Calculated properties

DFT (LDA) predicts that the (112̄0) surface of Co2 Ni1 Si3 (space group P3̄m1) (7.8 Å film) has a calculated band-gap energy of 0.00 eV.
HISS predicts that the (11-20) surface of Cs3K2AuAs2 (space group R-3m) (11.9 Å film) has a calculated band-gap energy of 0.82 eV.